{"compound": "bare W(100)", "system": "one impact of a neutral 8 eV He atom, incident along the normal, on a line that passes 0.19 Å from W 1.5 Å below the top and 0.21 Å from W 4.7 Å below the top, slab at 0 K, at the moment of the greatest force on the projectile", "method": "PBEsol on r2SCAN geometries", "remark": "not checked against measurements; one trajectory, not a mean", "potential energy (relative to the slab at rest and the projectile far away) [eV]": 6.92}